r2SCAN+rVV10 gives Al(100) slab, initially bare, with O surface coverage of 3.1 atoms per square nanometre (simulation cell with a 1.27 nm² cross-section parallel to the surface) (remark: a rebuilt layer, which a real surface needn't reach; from a provisional projection) a ⟨ICOHP⟩ of intact Al–Al back bonds, before modification, surface Al sites taking up 1 added O of -2.09 eV and a final-state average ICOHP of the unbroken back bonds to Al of surface Al atoms having 1 added O neighbours of -1.70 eV.